DFT results

| crystal | symmetry | system | theory | remark | result | measured |
|---|---|---|---|---|---|---|
| germanium disulfide (GeS2) | Pc | - | DD-r2SCANH | - | computed largest Eg near the Fermi energy 4.277 eV; computed E_gap (HOMO-LUMO) 4.277 eV | GeS2 (amorphous, glass): optical gap = 3.2 eV (approximate) |
| Hf2AlN | R-3m | neutral Al self-interstitial (Al_i), relative to the pure elements, supercell of 28 atoms | TM | doubtful: it includes the strain energy of another functional's geometry | formation energy E_f 2.13 eV | - |
| silver zinc phosphate (AgZnPO4) | I-4 | (100)-oriented surface, d_slab = 5.1 Å | HSEsol | - | computed Eg 3.91 eV | - |
| Rb2Zn3S4 | Ibam | Sb substituting for S, 1 in 16 | HSE06 | - | unit-cell parameter a 5.840 angstrom; lattice parameter b 11.25 angstrom; unit cell dimension c 13.79 angstrom; mean dopant-site bond length (CN = 3) 2.676 angstrom; ΔV_atom/V_atom 2.431 % | - |
| OsCd2C6N6 | P-31m | O-for-N substitution (O_N), 1 in every 18 substituted | PBEsol | - | energy of substitution -0.51 eV | - |
| Mg2ZrRh | F-43m | - | HSEsol | - | near-Fermi-level density of states (DOS, window half-width ≈ 0.4 eV) 0.754 states/eV per atom | - |
| YIrSi3 (100) | I4mm | d_slab = 8.3 Å | HSE06 | doubtful: it includes the strain energy of another functional's geometry | surface energy per unit area 1.38 J/m2 | - |
| RbKGa2H2 | Cm | - | LDA (VWN) | doubtful: it includes the strain energy of another functional's geometry | ΔH_mix relative to KGaH (R-3m) and RbGaH (R-3m) 3.215 meV/atom | - |
| Sc4O5 (001) | I4/m | d_slab = 4.3 Å | HSE06 | - | E_vac − E_CBM 2.37 eV | - |
| ordered SnGe0.5Si1.5C | Pmm2 | - | TM | - | near-Fermi-level density of states (DOS, window half-width ≈ 0.4 eV) 0.278 states/eV per atom | - |
| Zr4CoNi3Bi4 | P-43m | - | vdW-DF3-opt2 | doubtful | ΔH_mix relative to ZrNiBi (F-43m) and ZrCoBi (F-43m) -3.480 meV/atom | - |
| Zr2Rh2Ag | P4/mbm | (100) surface, 7.5 Å film | r2SCAN | - | WF 3.66 eV | - |